First-principles data

According to HSE06 on r²SCAN geometries, an O atom (bonded to 2 In and 1 Zn; 3.01 Å from the defect) at an O vacancy (charge +2; the missing O was bonded to 3 In; nearest metals In at 2.4 Å, In at 2.5 Å, In at 3.0 Å, Zn at 3.1 Å and In at 3.2 Å) in amorphous mixed oxide of indium, gallium and zinc in the atomic proportions 3:1:1 (remark: such values missed their lab check; a learned potential made the glass) has a NQCC C_Q for ¹⁷O of 6.19 MHz.